Simulation summary

Calculations on a Si atom (in SiH2; bonded to 2 H, and to 3 Cu of the surface) of the adsorbed product of the step SiH2Cl* → SiH2* + Cl* (earlier: SiH2Cl2 dissociates at its bond to Cl) on pristine Cu(111) (adsorbate coverage of 1.14 per nm²) with r2SCAN+rVV10 (remark: the product may have lower forms) yield a shortest Si–H bond of 1.49 angstrom, a longest Si-H bond distance of 1.60 angstrom, a minimum Si–Cu bond distance to the substrate of 2.24 angstrom, a maximum bond length r_max(Si–Cu_surf) of 2.33 angstrom and a perpendicular height above the outermost heavy atom of the adsorbate-free substrate of 1.7 angstrom.